Ag5As (space group R32)
functional: DFT (PBE)
DOS at EF: 0.245 states/eV per atom